## gas-phase dissociative attachment (e + Si$_{2}$H$_{5}$(NiPr$_{2}$) → SiH$_{3}$ + SiH$_{2}$(NiPr$_{2}$)⁻), parent molecule: (diisopropylamino)disilane
ωB97M-V//ωB97X-D3(BJ) results
remark: not checked against measurements
thermochemical threshold energy at 0 K: 2.01 eV

## gas-phase ion-pair formation e⁻ + PEt2 → PEt⁻ + C2H5⁺ + e⁻
CCSD(T)//ωB97X-D3(BJ) results
remark: not checked against measurements
thermochemical threshold energy at 0 K: 10.11 eV

## gas-phase dissociative electron attachment e⁻ + CoCl2(SMe2) → CoCl(SMe2) + Cl⁻
r2SCAN-D4//ωB97X-D3(BJ) results
remark: not checked against measurements
thermochemical threshold energy at 0 K: 0.06 eV

## the gas-phase dissociative ionization e⁻ + PtS → Pt⁺ + S + 2 e⁻
r2SCAN-D4//ωB97X-D3(BJ) results
remark: not checked against measurements; includes a large, rough spin-orbit shift
thermochemical threshold energy at 0 K: 13.69 eV